Computed values

compound & symmetry & case & functional & calculated largest spacing between adjacent energy levels near the Fermi level [eV] & calculated ε(lowest unoccupied) − ε(highest occupied) [eV] \\
\hline
ordered GaSe0.5S0.5 & P-6m2 & neutral S monovacancy (V(S)), 32-atom cell & HSE06@PBE & 0.752 & 0.752 \\